Simulation summary

HSE06 on r²SCAN geometries gives an In atom (bonded to 5 O; 2.74 Å from the defect) at interstitial H (charge -1; as a hydroxyl; nearest metals In at 2.1 Å, In at 2.4 Å, In at 2.4 Å, In at 2.7 Å and In at 2.8 Å) in amorphous oxide of In and Ga in the atomic ratio 2:1 (remark: such values missed their lab check, which had only other elements; a learned potential made the glass; the structure isn't a minimum in HSE06; it may ionize in a larger cell; metals trap two of the electrons, and in HSE06 such forms are almost never as stable as charge +1) a C_Q (e²qQ/h) of ¹¹⁵In of 94 MHz.
HSE06 on r²SCAN geometries gives an In atom (neighbours O at 2.06, 2.08, 2.09, 2.16 and 2.19 Å; nearest metal In at 3.13 Å; 2.45 Å from the defect) at an O vacancy (charge +2; the missing O was bonded to 3 In; nearest metals In at 2.4 Å, In at 2.6 Å, In at 2.8 Å, In at 2.8 Å and Ga at 2.9 Å) in amorphous oxide of In and Ga in the atomic ratio 3:1 (remark: such values missed their lab check, which had only other elements; a learned potential made the glass) a C_Q (e²qQ/h) of ¹¹⁵In of 237 MHz and an EFG asymmetry parameter η of 0.62.
r²SCAN gives an In atom (bonded to 5 O; to 6 O without the defect; 2.77 Å from the defect) at an O vacancy holding one H (charge +1; as H on metal; the missing O was bonded to 4 In; nearest metals In at 2.1 Å, In at 2.2 Å, In at 2.4 Å, In at 2.8 Å and Zn at 3.7 Å) in amorphous In-Zn oxide (In:Zn = 2:1) (remark: such values missed their lab check, which had only other elements; a learned potential made the glass; the structure isn't a minimum in HSE06) a C_Q (e²qQ/h) of ¹¹⁵In of -98 MHz and an EFG asymmetry parameter η of 0.48.
HSE06 on r²SCAN geometries gives an In atom (bonded to 5 O; 2.58 Å from the defect) at interstitial H (charge -1; as a hydroxyl; nearest metals In at 2.4 Å, Ga at 2.5 Å, In at 2.5 Å, In at 2.6 Å and Zn at 2.7 Å) in amorphous In-Ga-Zn-O (In:Ga:Zn = 4:1:1) (remark: such values missed their lab check, which had only other elements; a learned potential made the glass; it may ionize in a larger cell; metals trap two of the electrons, and in HSE06 such forms are almost never as stable as charge +1; includes a lasting rearrangement of the glass) a C_Q (e²qQ/h) of ¹¹⁵In of -200 MHz.